IrCuAl6 (P-6m2), at 2.5 GPa
functional: DFT (PBE)
density of states within about 0.2 eV of the Fermi level: 0.330 states/eV per atom

Hf$_3$MoN$_2$ (Amm2)
functional: TPSS
density of states within about 0.2 eV of the Fermi level: 0.457 states/eV per atom

Ag2NiSn (F-43m), on the lattice of Cu2NiSn
functional: PW91
density of states within about 0.2 eV of the Fermi level: 0.318 states/eV per atom
mean Fermi velocity: 10.13 10⁵ m/s
largest spin moment on one atom: 0.000 μB

Co3Cu (C2/m)
functional: BLYP
density of states within about 0.2 eV of the Fermi level: 1.062 states/eV per atom
mean Fermi velocity: 2.719 10⁵ m/s
spin polarisation near the Fermi level: -70.28 %
largest spin moment on one atom: 1.652 μB

ZrCo$_2$ (Fd-3m)
functional: vdW-DF
density of states within about 0.2 eV of the Fermi level: 1.205 states/eV per atom

In$_4$PSb$_3$ (P3m1), under biaxial strain of +1.6% in the (0001) plane, other dimensions fixed
functional: DFT (PBEsol)
density of states within about 0.2 eV of the Fermi level: 0.060 states/eV per atom
energy relative to the unstrained cell: 5.482 meV/atom
mean in-plane stress, positive in tension: 1.643 GPa

CoCu (P6$_3$/mmc), uniaxially strained by +0.8% along [1-100]
functional: DFT (PBEsol)
density of states within about 0.2 eV of the Fermi level: 1.054 states/eV per atom
mean Fermi velocity: 3.080 10⁵ m/s
spin polarisation near the Fermi level: -66.72 %
largest spin moment on one atom: 1.528 μB
energy relative to the unstrained cell: 0.509 meV/atom
uniaxial stress, positive in tension: 1.898 GPa

Ge$_2$SSe$_3$ (P3m1)
functional: DFT (LDA)
density of states within about 0.2 eV of the Fermi level: 0.258 states/eV per atom

W$_2$MnB$_2$ (P4/mbm)
functional: DFT (PBEsol)
density of states within about 0.2 eV of the Fermi level: 0.482 states/eV per atom
spin polarisation near the Fermi level: 11.38 %
largest spin moment on one atom: 1.766 μB

TiVGe2 (Pmmm), at 1.5 GPa
functional: DFT (PBEsol)
density of states within about 0.2 eV of the Fermi level: 0.709 states/eV per atom

diniobium carbide (P-3m1)
functional: AM05
density of states within about 0.2 eV of the Fermi level: 0.481 states/eV per atom
mean Fermi velocity: 3.012 10⁵ m/s

tungsten diphosphide (Cmc2$_1$), under biaxial strain of -2.4% in the (001) plane
functional: DFT (PBE)
density of states within about 0.2 eV of the Fermi level: 0.165 states/eV per atom
energy relative to the unstrained cell: 22.24 meV/atom
mean in-plane stress, positive in tension: -10.16 GPa

InAlNSb (P3m1)
functional: DFT (PBEsol)
density of states within about 0.2 eV of the Fermi level: 0.225 states/eV per atom

tungsten carbide (Cmcm)
functional: LAK
density of states within about 0.2 eV of the Fermi level: 0.391 states/eV per atom
mean Fermi velocity: 7.702 10⁵ m/s

Ni$_2$AlAs (Pmn2$_1$), under biaxial strain of +1.6% in the (001) plane
functional: DFT (LDA)
density of states within about 0.2 eV of the Fermi level: 0.289 states/eV per atom
energy relative to the unstrained cell: 4.615 meV/atom
mean in-plane stress, positive in tension: 3.454 GPa

distrontium cuprate (Immm), under biaxial strain of -0.8% in the (001) plane
functional: DFT (PBE)
density of states within about 0.2 eV of the Fermi level: 0.125 states/eV per atom
energy relative to the unstrained cell: 1.147 meV/atom
mean in-plane stress, positive in tension: -1.390 GPa

barium iron niobate (P4/mmm), uniaxial ε_[001] = +3.6%, ε$_⊥$ = 0
functional: DFT (r2SCAN)
remark: not the ground state
density of states within about 0.2 eV of the Fermi level: 0.164 states/eV per atom
spin polarisation near the Fermi level: -65.18 %
largest spin moment on one atom: 3.781 μB
energy relative to the unstrained cell: 10.03 meV/atom
uniaxial stress, positive in tension: 6.090 GPa

MgCuBiBr (P4/mmm)
functional: DFT (LDA)
density of states within about 0.2 eV of the Fermi level: 0.517 states/eV per atom
mean Fermi velocity: 5.206 10⁵ m/s

W$_7$Mo (P-4m2)
functional: DFT (r2SCAN)
density of states within about 0.2 eV of the Fermi level: 0.350 states/eV per atom

germanium (Ia-3)
functional: DFT (PBE)
density of states within about 0.2 eV of the Fermi level: 0.196 states/eV per atom

A15 Zr$_3$Au
functional: DFT (PBEsol)
density of states within about 0.2 eV of the Fermi level: 1.083 states/eV per atom

1T-palladium ditelluride, under biaxial strain of -3% in the (0001) plane, other dimensions fixed
functional: DFT (PBE)
density of states within about 0.2 eV of the Fermi level: 0.511 states/eV per atom
energy relative to the unstrained cell: 22.51 meV/atom
mean in-plane stress, positive in tension: -4.958 GPa

GaBNP (Cm)
functional: DFT (PBEsol)
density of states within about 0.2 eV of the Fermi level: 0.139 states/eV per atom

NiAs-type MoN (P63/mmc), +0.75% biaxial strain in the (11-20) plane
functional: DFT (PBEsol)
density of states within about 0.2 eV of the Fermi level: 0.475 states/eV per atom
mean Fermi velocity: 6.883 10⁵ m/s
energy relative to the unstrained cell: 2.581 meV/atom
mean in-plane stress, positive in tension: 5.770 GPa

NaIn$_3$ (Pm-3m)
functional: DFT (PBEsol)
remark: doubtful
density of states within about 0.2 eV of the Fermi level: 0.495 states/eV per atom
mean Fermi velocity: 10.04 10⁵ m/s

VMoN$_2$ (P6$_3$/mmc), under biaxial strain of -1.6% in the (0001) plane
functional: DFT (PBEsol)
density of states within about 0.2 eV of the Fermi level: 0.286 states/eV per atom

LiLaVAs$_2$ (Pmmm)
functional: rSCAN
density of states within about 0.2 eV of the Fermi level: 0.468 states/eV per atom
spin polarisation near the Fermi level: 21.26 %
largest spin moment on one atom: 2.214 μB

CdHgO$_2$ (P4/mmm)
functional: DFT (PBEsol)
density of states within about 0.2 eV of the Fermi level: 0.171 states/eV per atom
mean Fermi velocity: 3.644 10⁵ m/s

WMoO$_5$ (I4mm)
functional: DFT (PBE)
density of states within about 0.2 eV of the Fermi level: 0.414 states/eV per atom

Ga$_2$TeSe (R-3m), under biaxial strain of +2% in the (11-20) plane
functional: SCAN
density of states within about 0.2 eV of the Fermi level: 0.402 states/eV per atom

CoZrNi2Si4 (Pm), on the lattice of CoPtNi2Si4
functional: PW91
density of states within about 0.2 eV of the Fermi level: 0.397 states/eV per atom

MoAl (Cmmm)
functional: revPBE
density of states within about 0.2 eV of the Fermi level: 0.576 states/eV per atom
mean Fermi velocity: 6.154 10⁵ m/s